Computed values

1. Ca4NiPt3Ga2 (space group Cm): r2SCAN mean nearest-neighbour (NN) distance of nickel for a coordination number of 10 2.864 angstrom, mean nearest-neighbour (NN) distance of platinum for a coordination number of 10 2.898 angstrom